Computed values

hybrid DFT (HSE06) predicts that an added Ti atom (bonded to 6 O at 1.88 to 2.39 Å; at the interface) at Ti on Hf's site (charge -1; spin moment 1 μB; at the interface) in a stack of amorphous SiO$_{2}$ capped with amorphous HfO$_{2}$ (remark: one small model of the interface; includes a wider rearrangement of the stack) has a titanium partial atomic charge (IAO scheme, ground state) of 1.44 e.